- ZrO2 [P42/nmc], Ti substituting for Zr, 1 in 8: LDA (remark: doubtful) energy of substitution 1.3 eV
- BiSb5Te6 [P3m1], Sn_Sb center (site 3 of 5), 1 of 15 replaced: PET-OMAD-S+D3(BJ) (machine-learned potential) energy of substitution -0.5 eV
- ordered GaSe0.5S0.5 [P3m1], Br_Se center (site 2 of 2), 1 of 8 replaced: SevenNet-0+D3(BJ) (machine-learned potential) energy of substitution -0.4 eV
- Ta (tantalum metal) [Im-3m], Sn_Ta center, 1 of 32 replaced: PET-MAD-S 1.6 (machine-learned potential) energy of substitution -0.2 eV
- Bi2La [Cmce], Y_La center, 1 of 8 replaced: MACE-MPA-0 (machine-learned potential) energy of substitution 0.5 eV
- ordered In0.25Al0.75N [P3m1], Si_Al center (site 1 of 3), 1 of 12 replaced: optB86b-vdW (remark: doubtful: it includes the strain energy of another functional's geometry) energy of substitution 1.6 eV
- ordered Hg0.4Zn0.6S [Cm], N_S center (site 2 of 5), 1 of 15 replaced: r2SCAN energy of substitution 3.5 eV
- alpha-silicon nitride, O_N center (site 4 of 4), 1 of 16 replaced: vdW-DF2 (remark: doubtful: it includes the strain energy of another functional's geometry) energy of substitution 1.6 eV
- ferroelectric sodium nitrite, C_N center, 1 of 8 replaced: PBEsol energy of substitution -0.8 eV
- Sn5Ge [P1], Al_Sn center (site 8 of 10), 1 of 20 replaced: MACE-MPA-0 (machine-learned potential) energy of substitution 0.2 eV
- defect chalcopyrite ZnGa2Te4 [I-4], In substituting for Ga (site 1 of 2), 1 in 10: LDA (remark: doubtful: it includes the strain energy of another functional's geometry) energy of substitution 0.1 eV
- NiCo [P-6m2], Au_Co center, 1 of 18 replaced: r2SCAN (remark: doubtful: it includes the strain energy of another functional's geometry) energy of substitution 1.0 eV
- Pd6GeSi2 [P31m], As_Si center, 1 of 6 replaced: PBEsol energy of substitution 0.8 eV
- beta-indium monoselenide [P6_3/mmc], I_Se center, 1 of 16 replaced: r2SCAN+D3(BJ)-ATM (remark: doubtful) energy of substitution 1.2 eV
- InGa3S4 [P3m1], Pb substituting for In, 1 in 4: optB88-vdW (remark: doubtful: it includes the strain energy of another functional's geometry) energy of substitution 1.6 eV
- W3NbS8 [Pmm2], Br_S center (site 3 of 4), 1 of 16 replaced: PBE+D3(BJ) energy of substitution 0.0 eV
- HfTi2N3 [P-3m1], Sn substituting for Ti, 1 in 8: PBEsol energy of substitution 6.8 eV
- ZnCaO2 [P3m1], Cu_Ca center (site 1 of 3), 1 of 12 replaced: vdW-DF-C09 (remark: doubtful: it includes the strain energy of another functional's geometry) energy of substitution 5.6 eV
- Ga3Al3As5Sb [P3m1], P substituting for As (site 3 of 5), 1 in 15: PET-OMat-S (machine-learned potential) energy of substitution -0.1 eV
- WTaS3Se [P3m1], P substituting for Se, 1 in 4: PBE+D3(BJ) energy of substitution 1.3 eV
- SnSSe [P3m1], P_S center (site 2 of 2), 1 of 8 replaced: PBE+D3(BJ) energy of substitution 1.9 eV
- LiInO [P4/mmm], F_O center, 1 of 8 replaced: SevenNet-0 (machine-learned potential) energy of substitution -1.6 eV
- ZnSnTe2 [R3m], Hg_Zn center, 1 of 7 replaced: PBE+D3(BJ) energy of substitution 0.6 eV
- ordered Sn0.25Ge0.375Si0.375 [P3m1], Mn_Si center (site 3 of 3), 1 of 12 replaced: PBE (remark: doubtful: it includes the strain energy of another functional's geometry) energy of substitution 1.3 eV
- ordered Sn0.2Si0.8C [I-4m2], P_C center (site 1 of 3), 1 of 25 replaced: PET-MAD-S 1.6 (machine-learned potential) energy of substitution 0.7 eV
- ordered MoSe1.5Te0.5 [P3m1], N_Se center (site 3 of 3), -1.5% biaxial strain in the (0001) plane, 1/12 doping: PBE+D3(BJ) energy of substitution 1.2 eV
- Al4P3Sb [R3m], Zn substituting for Al (site 4 of 4), 1 in 16: MACE-MPA-0 (machine-learned potential) energy of substitution 0.5 eV
- FeLiP [P4/nmm], Co_Fe center, 1 of 8 replaced: PBEsol energy of substitution -0.3 eV
- Ca2Sn (dicalcium stannide) [Pnma], Sr_Ca center (4-fold site), 1 of 16 replaced: SevenNet-l3i5 (machine-learned potential) energy of substitution 0.2 eV
- Mn2SrAs2 [P-3m1], Ge_As center, 1 of 12 replaced: PBEsol (remark: not the ground state) energy of substitution 1.0 eV
- Hf4CN3 [R-3m], O substituting for N (site 1 of 2), 1 in 12: PBEsol energy of substitution -1.1 eV
- Au5Ba [P6/mmm], Ca_Ba center, 1 of 6 replaced: r2SCAN energy of substitution 0.4 eV